Formula  Space group  Case  Method  Remark  Result
Er$_2$TeSe$_2$  Immm, No. 71  -  HSE06  4f levels left out  calculated E$_g$ 2.04 eV
Pd3Al  Pm-3m  -  r2SCAN  -  V/N 14.5 Å³/atom
ZrFeF$_6$(01-12) surface  R-3, No. 148  -  r2SCAN+rVV10  -  E$_{vac}$ − E$_{CBM}$ (semilocal DFT) 3.88 eV; semilocal ionization energy 5.07 eV
Ti$_3$La$_2$O$_9$  Pmmm, No. 47  -  r2SCAN  -  magnetization M 0.00 μ_B/atom
MgNi4O5(O2)2  P2/c  -  r2SCAN  -  calculated E$_g$^dir 0.71 eV
AlLiTe$_2$  I-42d, No. 122  -  r2SCAN+rVV10  -  ρ$_{calc}$ 4.03 g cm⁻³; E$_{compound}$ − E$_{competing}$ phases -56 meV atom⁻¹; E$_{coh}$ per atom 3.41 eV per atom
monoclinic Sc$_2$O$_3$  -  lithium incorporated on the scandium sublattice  the study of a defect (r2SCAN, against HSE06's band edges, with one trapped carrier's self-interaction removed)  -  defect formation energy E$_f$ (E$_F$ at midgap, most favorable chemical potentials) 0.29 eV
β-Mn-type Ag$_2$Pd$_3$S(211) surface  -  -  r2SCAN  -  work function 4.66 eV
chalcopyrite ZnGeP2  I-42d  (102) surface  the study of adsorption in HSE06 (starting from r2SCAN+rVV10's structures)  -  HSE06-calculated hydrogen adsorption energy ΔE_H -0.71 eV
WLi$_3$O$_4$(010) surface  P2/c, No. 13  -  r2SCAN  -  E$_{surf}$ 0.81 J m⁻²
Cu2Cd2In  P-3m1  (01-11) surface, slab: large  RPBE  relaxed again to a volume 9% larger than its try's  DFT (RPBE) adsorption energy for Cl* -0.80 eV; RPBE adsorption energy of OH 0.23 eV; RPBE ΔΔE_ads (Cl − OH) -1.021 eV
AlAsO$_3$  R-3, No. 148  -  r2SCAN+rVV10  -  shear modulus 38 GPa; Young's modulus E 92 GPa
Mo$_2$BC  Cmcm, No. 63  compare: mixture  PBEsol  -  PBEsol equilibrium volume 10.17 Å³/atom; PBEsol formation energy -0.338 eV per atom
AlB2-type YB$_2$(11-22) surface  -  -  r2SCAN+rVV10  -  E$_{surf}$ 2.22 J m⁻²
ordered Sn$_{0.25}$Si$_{0.75}$  P-4m2, No. 115  -  r2SCAN+rVV10  -  shear modulus 52 GPa; Young's modulus E 128 GPa
Al7W8ReO32  P1  -  r2SCAN+U  -  V/N 10.2 Å³/atom